Simulation summary

Task: estimate the MACE-MPA-0 (machine-learned potential) result for a neutral Sc vacancy (site 1 of 2) in Sc2BiSbTe6 (Cm) (30-atom cell, from the pure elements) (remark: doubtful: it includes the strain energy of another functional's geometry).
Answer: formation enthalpy 4.13 eV

Task: estimate the GGA-PBEsol result for the neutral copper vacancy (V_Cu) in strontium copper indium selenide (SrCuInSe₃) (P2₁/m) (24-atom cell, from the pure elements).
Answer: formation enthalpy 0.52 eV

Task: estimate the mBEEF result for a neutral Ag-on-In antisite (site 2 of 2) in Ti12AgIn3 (P4/mmm) (32-atom cell, from the pure elements) (remark: doubtful: it includes the strain energy of another functional's geometry).
Answer: formation enthalpy 0.91 eV

Q: What does vdW-DF2 give for a neutral Hg-on-Zn antisite (site 2 of 3) in Hg3Zn3SeTe5 (Pm) (24-atom cell, from the pure elements)?
A: The formation enthalpy is 1.22 eV.

Q: What does GGA-PBEsol give for a neutral zinc-on-titanium antisite (Zn_Ti) in intermetallic HfTi₂Zn₃ (P4/mmm) (24-atom cell, from the pure elements)?
A: The formation enthalpy is 0.54 eV.

Task: estimate the r²SCAN result for the neutral strontium vacancy (V_Sr) in intermetallic Sr₂CaLaIr (P4/mmm) (30-atom cell, from the pure elements).
Answer: formation enthalpy 1.36 eV

Q: What does r²SCAN give for a neutral platinum-on-aluminum antisite (Pt_Al) in platinum aluminum silicide (Pt₅AlSi) (P4/mmm) (28-atom cell, from the pure elements)?
A: The formation enthalpy is 3.38 eV.

Task: estimate the r²SCAN+SOC result for neutral lithium in an interstitial position (Liᵢ) in barium zirconium titanium oxide (Ba₂ZrTiO₆) (Fm3̄m) (40-atom cell, from the pure elements) (remark: doubtful: it includes the strain energy of another functional's geometry).
Answer: formation enthalpy 1.20 eV

Q: What does HSE give for the neutral lithium vacancy (Vac_Li) in lithium vanadium oxide (LiVO₂) (I4₁/amd) (32-atom cell, from the pure elements) (remark: doubtful: it includes the strain energy of another functional's geometry)?
A: The formation enthalpy is 3.46 eV.

Task: estimate the HSE result for a neutral cadmium-on-phosphorus antisite (Cd_P) in platinum cadmium phosphide (Pt₅CdP) (P4/mmm) (28-atom cell, from the pure elements) (remark: doubtful: it includes the strain energy of another functional's geometry).
Answer: formation enthalpy 4.03 eV

Q: What does PET-MAD-S 1.6 (machine-learned potential) give for the neutral nitrogen vacancy (V_N) (next to 6 Ti) in hafnium titanium indium nitride (HfTiInN) (P3̄m1) (32-atom cell, from the pure elements)?
A: The formation enthalpy is 4.92 eV.

Task: estimate the HSE result for a neutral molybdenum-on-indium antisite (Mo_In) in molybdenum indium sulfide (Mo₃InS₃) (P6₃/m) (28-atom cell, from the pure elements) (remark: doubtful: it includes the strain energy of another functional's geometry).
Answer: formation enthalpy 2.75 eV